formula, case, method, remark, result
clean Ta(110), "Si atom (in SiH; bonded to H, and to 4 Ta of the surface) of the adsorbed product of the step SiH3* → SiH2* + H* (earlier: SiH4 dissociates at its bond to H), 0.81 nm⁻² coverage", RPBE ΔSCF on r2SCAN+rVV10 geometries, not checked against measurements; the product may have lower forms, work-function-corrected Si 2p3/2 binding energy shift vs. Si with 4 bonded H neighbours in SiH4 vapour (Φ of the adsorbate-free surface added) -3.58 eV
bare non-crystalline InGaZnO4, "C atom (in C6H18N3Ti; bonded to 3 H and N; one of 6 alike) of reacted Ti(NMe2)4 (split into C6H18N3Ti (on O and Zn) and C2H6N (on Ga)), 0.86 nm⁻² coverage", PBEsol ΔSCF on r2SCAN+rVV10 geometries, "not checked against measurements; one small patch, and a learned potential made the glass; other products may be lower", "shift of the C 1s binding energy relative to C bonded to 3 H and N in gaseous Ti(NMe2)4, mean over 8 alike atoms 0.88 eV"